* an interstitial O2 molecule in amorphous InGaZnO4 (cooled at 270 K/ps), mean over sites beside voids: r²SCAN (remark: a learned potential made the glass; not checked against measurements, and a related check on crystals missed) E_c − ε(0/2-) 0.37 eV, E_c − ε(0/-) 0.53 eV, E_c − ε(-/2-) 0.19 eV